First-principles data

Calculations on the fragmentation of gaseous HfF(OH)3 into HfF(OH)2 and OH⁻ upon electron capture with PBE0-D3(BJ)//ωB97X-D3(BJ) (remark: not checked against measurements) yield a thermochemical threshold energy at 0 K of 3.94 eV. Calculations on a surface Al atom (bonded to 3 O, and to N of the adsorbate; 0.3 Å above the adsorbate-free surface's top heavy atom; one of 3 alike) beside intact adsorbed W(NtBu)2(NMe2)2 on bare α-Al2O3 (0001) substrate (coverage 0.73 per nm²) with PBEsol ΔSCF on r2SCAN+rVV10 geometries (remark: its lab check passed, but had no case like this; its calibration, in a metal, may not carry over) yield a core-level Al 2p3/2 binding energy (from the vacuum level of the adsorbate-free surface, calibrated to one measured line) of 78.06 eV. Calculations on the reaction HfCl4 → HfCl3* + Cl* at a full inhibitor layer of CF3COOH (bound by CF3COOH → C2O2F3* + ½ H2; 6.3 per nm²) on clean Ru(0001) surface (1.57 nm² cell) with optB88-vdW//r2SCAN+rVV10 (remark: not checked against measurements; the inhibitors move aside, over an unknown barrier) yield a transition-state energy (relative to the separated reactants) of 2.00 eV, an activation barrier (from the adsorbed state) of 2.45 eV, a shift of the transition-state energy by the inhibitor (inhibited less uninhibited surface, each at its best site) of 4.24 eV and a reaction energy (from the separated reactants to the adsorbed products) of -0.45 eV. Calculations on a Ga atom (neighbours O at 1.82, 1.85 and 1.89 Å; nearest metal Zn at 3.16 Å; 1.84 Å from the defect) with the most spin in its sphere at an O vacancy (charge +1; the missing O was bonded to 2 In, 1 Ga and 1 Zn; nearest metals Ga at 1.8 Å, Zn at 2.3 Å, In at 2.4 Å, In at 3.1 Å and Ga at 3.7 Å) in a-InGaZnO4 at a low density of 5.24 g/cm³ with LAK on r2SCAN geometries (remark: a learned potential made the glass; this form is never the stable one in HSE06) yield a net s spin on the atom (in its PAW sphere) of 0.103 electrons, a net p spin on the atom (in its PAW sphere) of 0.092 electrons and a net d spin on the atom (in its PAW sphere) of 0.004 electrons.